TiSi2-type titanium digermanide (100) surface, 5.1 Å film by RPBE -> DOS near EF (about ±0.2 eV) 0.489 states/eV per atom
LiLaSb2 (100) surface [P4/nmm], 4.3 Å film by DFT (PBEsol) (remark: doubtful) -> DOS near EF (about ±0.2 eV) 0.394 states/eV per atom
WGe2 [I4/mmm], (001) surface, 16.6 Å film by rVV10 -> DOS near EF (about ±0.2 eV) 0.654 states/eV per atom
YTaSe6 [Pm], ultrathin sheet, 2 layers by DFT-LDA -> DOS near EF (about ±0.2 eV) 0.245 states/eV per atom
W3Mo [Immm], (010) surface, 4.5 Å film by r2SCAN meta-GGA -> DOS near EF (about ±0.2 eV) 0.885 states/eV per atom
gallium antimonide (100) surface [I-4m2], 10.9 Å film by DFT (PBEsol) (remark: doubtful) -> DOS near EF (about ±0.2 eV) 0.370 states/eV per atom
Si5CGe4 [R3m], (11-20) surface, 5.6 Å film by DFT (PBEsol) -> DOS near EF (about ±0.2 eV) 0.327 states/eV per atom
HfTaC2 [P4/mmm], (110) surface, 9.0 Å film by optB88-vdW -> DOS near EF (about ±0.2 eV) 0.214 states/eV per atom
Ni2HgSi, (110) slab, about 8 Å thick (on the ordered crystal's own axes), with Zn for the outermost Hg by DFT (PBE) (remark: doubtful) -> DOS near EF (about ±0.2 eV) 0.424 states/eV per atom
TiNbO4 (010) surface [Cmmm], 3.4 Å film by WC -> DOS near EF (about ±0.2 eV) 0.581 states/eV per atom
orthorhombic PtSi [Pnma], (001) surface, 11.9 Å film by DFT (PBE) -> DOS near EF (about ±0.2 eV) 0.317 states/eV per atom
TaNb3N4 (100) surface [Imm2], 5.9 Å film by DFT (PBEsol) -> DOS near EF (about ±0.2 eV) 0.674 states/eV per atom
CuZnSe2 (11-20) surface [R3m], 5.9 Å film by r2SCAN+D3(BJ) -> DOS near EF (about ±0.2 eV) 0.905 states/eV per atom
CoNiCu (110) surface [I4mm], 8.8 Å film by DFT (PBE) -> DOS near EF (about ±0.2 eV) 1.077 states/eV per atom, spin polarization ratio near the Fermi energy -66.51 %, maximum site-projected spin moment 1.878 μ_B
Cu2As [P4/nmm] by r2SCAN+rVV10 -> DOS near EF (about ±0.2 eV) 0.312 states/eV per atom
CuPt-ordered InGaSb2 (11-20) surface [R3m], 6.6 Å film by PBE+D3(BJ) (remark: doubtful) -> DOS near EF (about ±0.2 eV) 0.077 states/eV per atom